Q: What does G0W0@r2SCAN (with r2SCAN's spin-orbit coupling added) give for Cs$_4$Cd$_6$S$_9$ (#1)?
A: The calculated smallest direct gap from G0W0 with spin-orbit coupling is 3.39 eV and the calculated minimum direct gap minus fundamental gap from G0W0 with spin-orbit coupling is 0.02 eV.

Task: estimate the r2SCAN result for YWO$_4$ (#2).
Answer: net magnetic moment μ 0.00 μB/atom

Task: estimate the r2SCAN result for NaBaAgSiO$_4$ (#198).
Answer: V/N 15.7 Å^3/atom

Task: estimate the r2SCAN+rVV10 result for Na$_2$LiSn$_3$N$_3$ (#157).
Answer: V/N 16.8 Å^3/atom

Task: estimate the r2SCAN+rVV10 result for TaVS$_4$ (#26).
Answer: heat of formation -1.15 eV per atom

Task: estimate the RPBE result for the Ba$_2$Pd$_3$PtTl$_2$In$_2$ (100) surface (#6).
Answer: ΔE$_{ads}$ of undissociated CO$_2$ at the RPBE level -0.73 eV

Task: estimate the r2SCAN result for K$_{15}$MgIn$_{15}$SnO$_{32}$ (#8).
Answer: volumetric mass density 5.30 g cm⁻³, formation energy ΔE$_{cp}$ relative to the most competing phases 27 meV/atom and atomisation energy per atom 4.07 eV per atom

Task: estimate the r2SCAN result for the (100) surface of CeHfSi2O8 (I-4m2) (on: anion).
Answer: energy of adsorption E$_{ad}$ of H bound to an anion -0.89 eV

Q: What does r2SCANh give for Cu24As7S32I (Cm)?
A: The volumetric mass density is 4.53 g cm⁻³ and the formation energy ΔE$_{cp}$ relative to the most competing phases is 49 meV/atom.

Task: estimate the PBEsol result for Ta26W3Bi (P4/mmm).
Answer: volumetric mass density 17.07 g cm⁻³, formation energy ΔE$_{cp}$ relative to the most competing phases 49 meV/atom and DOS at E$_F$ 1.08 per eV per atom

Task: estimate the r2SCAN+rVV10 result for Y5Ge2Sb2 (Cmce).
Answer: volumetric mass density 5.85 g cm⁻³, formation energy ΔE$_{cp}$ relative to the most competing phases 7 meV/atom, atomisation energy per atom 5.10 eV per atom and DOS at E$_F$ 0.77 per eV per atom

Q: What does r2SCAN give for the (0001) surface of Mg2Ti2N (P-3m1)?
A: The E$_{vac}$ − E$_F$ is 4.23 eV.

Q: What does HSE06 give for CaZr(AsO$_4$)$_2$ (#119)?
A: The V/N is 12.3 Å^3/atom.

Task: estimate the r2SCAN result for Ag$_3$Ti$_4$S$_8$ (#160).
Answer: maximum local magnetic moment 0.52 μ_B, μ_0M_s 0.00 T and lowest energy among non-FM spin configurations, referenced to FM -5 meV per magnetic atom

Q: What does r2SCAN give for Cs$_4$BaCaH$_8$ (#129)?
A: The heat of formation is -0.41 eV per atom.

Q: What does r2SCAN+rVV10 give for the NiRhAl$_2$ (103) surface (#123) (no spin)?
A: The surface formation energy is 2.32 J/m².

Q: What does r2SCAN+rVV10 give for cubic SrTiO3 (Pm-3m) (face: (1 0 0), rich: Sr)?
A: The surface energy of the most stable (100) termination in the Sr-rich limit is 0.88 J/m².

Q: What does r2SCAN give for LaMnBi$_2$ (#129)?
A: The bulk modulus is 56 GPa.

Q: What does r2SCAN give for Sc3ThZrCN4 (Cm)?
A: The bulk modulus is 188 GPa.

Task: estimate the r2SCAN result for L12 CrPt$_3$.
Answer: volumetric mass density 17.85 g cm⁻³, atomisation energy per atom 5.47 eV per atom and DOS at E$_F$ 1.25 per eV per atom

Q: What does r2SCAN, against HSE06's band edges give for strontium-site silver (AgSr) in Sr$_4$PtO$_6$ (#167)?
A: The position of the defect's donor level below E$_{CBM}$ is 3.21 eV, the Ag acceptor ionization energy is 1.26 eV and the depth of the deepest CTL from the closest band edge is 1.26 eV.

Task: estimate the r2SCAN result for TiW$_3$ (#63).
Answer: heat of formation -0.03 eV per atom

Q: What does HSE06 give for Na2Sr2(O2)3 (I213)?
A: The calculated minimum vertical gap between the valence and conduction bands is 5.21 eV and the calculated E$_g$ (with SOC) is 5.13 eV.

Q: What does r2SCAN+rVV10 give for Ba$_7$Al$_2$Se$_9$ (#149)?
A: The volumetric mass density is 4.46 g cm⁻³, the formation energy ΔE$_{cp}$ relative to the most competing phases is 108 meV/atom and the atomisation energy per atom is 4.60 eV per atom.

Q: What does r2SCAN+rVV10 give for CaYGaGeO$_6$ (#6)?
A: The net magnetic moment μ is 0.00 μB/atom.

Task: estimate the r2SCAN result for Ca$_4$HfO$_4$ (#129).
Answer: shear modulus of elasticity 75 GPa and Young's modulus E 184 GPa

Q: What does HSE06 give for Tl$_6$Si$_2$O$_7$ (#147)?
A: The calculated bandgap is 2.18 eV.

Task: estimate the r2SCAN with spin-orbit coupling, by independent particles and with the shift to HSE06's gap, at long wavelengths result for K$_3$NaCu$_4$Se$_4$ (#164) (gap: HSE06, wavelength: 589, thickness: 500).
Answer: n(0) (IPA, with SOC) 2.44 and zero-frequency IPA birefringence including spin–orbit interaction 0.560

Experimentally, In2Se3 (phase not stated) has a density of 5.67 g/cm³ (300 K) and a cohesive energy of 3.05 eV per atom (heats of formation).
Task: estimate the r2SCAN+rVV10 result for In$_2$Se$_3$ (#9).
Answer: volumetric mass density 5.33 g cm⁻³, formation energy ΔE$_{cp}$ relative to the most competing phases 9 meV/atom and atomisation energy per atom 3.34 eV per atom

Task: estimate the r2SCAN result for Er4Mg3Si2 (P2/m) (remark: 4f moments left out).
Answer: net magnetic moment μ 0.00 μB/atom

Task: estimate the r2SCAN result for the AgCu$_3$O$_4$ (110) surface (#65).
Answer: surface formation energy 0.66 J/m²

Task: estimate the r2SCAN result for the (211) surface of Hf2ReIr (P4/mmm).
Answer: surface formation energy 2.83 J/m²